Simulation summary

Crystal & Space group & Method & Remark & CBM effective mass [m_0] \\
\hline
Li$_{3}$NaS$_{2}$Se$_{2}$Zr & No. 35 & r²SCAN+SOC & doubtful & 1.12 \\